Computed values

| Formula | Space group | System | Functional | Result |
|---|---|---|---|---|
| Au5Sb | R32 | P substituting for Sb, 1 in 4 | rev-vdW-DF2 | N(E) within ~0.4 eV of E_F 0.310 states/eV per atom |
| GaAl2In3N6 | Cm | S replacing N (S(N)) (site 4 of 4), 1/24 substitution | DFT (PBEsol) | unit-cell parameter a 5.786 angstrom; lattice parameter b 10.02 angstrom; unit cell dimension c 5.871 angstrom; average nearest-neighbor distance at the 4-coordinate dopant site 2.367 angstrom; atomic volume change ΔΩ/Ω_0 2.648 % |
| PtCoSi2 | Pmc21 | - | DFT (PBEsol) | ΔH_f -0.7 eV/atom |
| ZrSn2S3Se3 | Cm | sheet, 2 layers | r2SCAN+D3(BJ) | nearest-neighbor distance averaged over all atoms 2.601 angstrom; z_max − z_min of the atomic positions 9.362 angstrom; average spacing between adjacent layers 6.142 angstrom |